Simulation summary

Calculations on CH$_{3}$CH$_{2}$CH$_{2}$CH$_{3}$/RuSi(110) (CsCl-type, Ru/Si-terminated) with detailed balance with unit sticking on optB88-vdW//rev-vdW-DF2 (remark: the same calculation in rev-vdW-DF2 missed its lab check on binding energies) yield a log10 of the thermal desorption rate constant k$_{des}$ in s⁻¹ at 200 °C of 10.5, a log10 of the thermal desorption rate constant k$_{des}$ in s⁻¹ at 300 °C of 11.3 and a log10 of the thermal desorption rate constant k$_{des}$ in s⁻¹ at 400 °C of 11.9.

With ωB97M-V//ωB97X-D3(BJ), we obtain for the gas-phase dissociation GaMe2(O2CH)⁻ (rearranged) → GaMe2 + O2CH⁻ (remark: not checked against measurements) a ΔE$_{diss}$(0 K) of 1.63 eV.

Calculations on monoclinic (P21/c) ZrO$_{2}$ with La on 6.25% and Al on 6.25% of cation sites and compensating vacancies on 3.12% of O sites (zero pressure, one Zr$_{28}$La$_{2}$Al$_{2}$O$_{62}$ SQS) with r²SCAN+rVV10 (remark: not checked against measurements) yield an orientationally averaged ε$_{∞}$ of 4.76.

With PBE0-D3(BJ)//ωB97X-D3(BJ), we obtain for the gas-phase ion-pair formation e⁻ + AlH2(NEt2) → AlH(NEt2)⁺ + H⁻ + e⁻ (remark: not checked against measurements) a thermochemical threshold at 0 K of 8.95 eV.

With RPBE, we obtain for one adsorbed Ti atom on an Mo(110) substrate (before reaction with the surface) (remark: the same calculation in r2SCAN+rVV10 missed its lab check) an energy released on adsorbing a free atom from vacuum (positive if exothermic) of 4.67 eV.

Calculations on an O atom (bonded to 2 Si at 1.63 to 1.65 Å with an angle of 132°; 3.3 Å from the defect's centre; 1.8 Å into the amorphous SiO2 from the interface) at an O vacancy (charge 0; 0.4 Å into the Si from the interface) in a stack of (001)Si/SiO$_{2}$ structure at 1.5% equibiaxial compressive strain with hybrid DFT (HSE06) (remark: one small model of the interface) yield a q_O (IAO, ground state) of -0.91 e.

With detailed balance with unit sticking on r²SCAN+rVV10//rev-vdW-DF2, we obtain for W(110) with adsorbed AlF (remark: the same calculation in rev-vdW-DF2 missed its lab check on binding energies) a log10 of the thermal desorption rate constant k$_{des}$ in s⁻¹ at 200 °C of -17.8, a log10 of the thermal desorption rate constant k$_{des}$ in s⁻¹ at 300 °C of -12.1 and a log10 of the thermal desorption rate constant k$_{des}$ in s⁻¹ at 400 °C of -8.0.

With r²SCAN on r²SCAN+rVV10 geometries, we obtain for a free-standing (101) slab of polar orthorhombic (Pca21) Hf$_{0.5}$Zr$_{0.5}$O$_{2}$ with 12 cation layers ([001] polar axis, Hf and Zr on alternating atomic planes, coverage per 37 Å² of 1 OH⁻ (positive face) and 1 H⁺ (negative face)) (remark: not checked against measurements; sensitive to the arrangement of H) a vacuum level offset ΔE$_{vac}$ (positive polar face minus negative polar face) of 0.42 eV.

With RPBE, we obtain for N$_{i}$ diffusion in cobalt [P6$_{3}$/mmc] (FM order, highest TS for 3D diffusion, CN(N–Co) = 4) (remark: rough, from a coarse k-mesh) a trace of the relaxation volume tensor of 8.5 Å^3.

With r²SCAN+rVV10, we obtain for centrosymmetric orthorhombic (Pbcn) HfO$_{2}$ with Si dopants on 6.25% of the metal sites (in-plane lattice fixed to the polar phase's (111) plane at +1% biaxial strain, most stable orientation of this phase, one Hf$_{30}$Si$_{2}$O$_{64}$ special quasirandom structure) a Bader charge of Si (average) of 3.31 e, a Bader charge of Hf (average) of 2.73 e and a Bader charge of O (average) of -1.39 e.

Calculations on the gas-phase ligand exchange CrO2Cl2 + Zn(C2H5)2 → CrO2(C2H5)Cl + Zn(C2H5)Cl with r²SCAN-D4//ωB97X-D3(BJ) (remark: not checked against measurements; a species has a lower, rearranged form) yield an enthalpy change from reactants to products at 298 K of -87.6 kJ/mol.

Calculations on vacancy-assisted diffusion of substitutional titanium on tantalum sites in θ-tantalum nitride [P-6m2] (path: the lowest for long-range travel within one plane) with DFT (PBEsol) (remark: not checked against measurements) yield a ΔP$_{min}$, lowest principal value of the transition-state elastic dipole tensor less the orientational average of the ground-state one (P > 0 for expansion) of -0.6 eV, an intermediate principal value of the saddle-point elastic dipole tensor relative to the orientation-averaged ground state (positive = expansive) of 1.4 eV and a maximum eigenvalue of the elastic dipole difference P$_{saddle}$ − ⟨P$_{gs}$⟩, with ⟨ ⟩ the average over orientations (positive = expansive) of 17.0 eV.

With DFT (r2SCAN), we obtain for an additional copper atom in the amorphous Ta$_{2}$O$_{5}$ matrix (charge q = +2, average of all cells) (remark: a learned potential made the glass) a Bader charge of Cu at the highest-energy point of the migration path of 1.21 e, a total magnetization at the diffusion saddle point of 1 μB, a Cu nearest-neighbor distance at the top of the migration barrier of 1.89 angstrom and a glass strain energy at the top of the migration barrier of 2.41 eV.

Calculations on thermal ALD of TiSi2 on Si-terminated C54-TiSi2(111) from Ti(N(CH3)2)3Cp, then SiH3Cl (doses: 10 Pa for 2 s then 100 Pa for 10 s, with 5 s purges) with a mean-field microkinetic model on optB88-vdW//rev-vdW-DF2 (worse than guessing on published processes) (remark: this model missed its lab check; the model has no sink for the precursor's carbon, so any that stays limits growth; saturation is unsure, as dense layers rebuild the surface; no growth of TiSi2, with solid SiC favoured; that may be false, as this functional puts deposition too far uphill; not yet steady) yield a net areal density of Si atoms added per cycle at 400 °C of 0.00 atoms/nm² and a net areal density of Ti atoms added per cycle at 400 °C of 0.00 atoms/nm².

With DFT (r2SCAN), we obtain for a nitrogen substitutional paired with a boron substitutional in silicon-I (ground-state configuration in each charge state) a lowest principal elastic dipole moment at charge 0 (positive sign: defect expands the lattice) of -24.4 eV, an intermediate principal elastic dipole component, charge 0 (sign convention: positive = expansive) of -24.4 eV and a largest eigenvalue of the defect force-dipole tensor at charge 0 (positive when the defect expands the lattice) of -4.3 eV.

With B2GP-PLYP-D3(BJ)//ωB97X-D3(BJ), we obtain for the ionizing collision of an electron with a free HfCl(OH) molecule producing Hf(OH) + Cl⁺ + 2e (remark: not checked against measurements; the spin-orbit correction may lower a closed shell slightly too much) a thermochemical threshold at 0 K of 18.13 eV.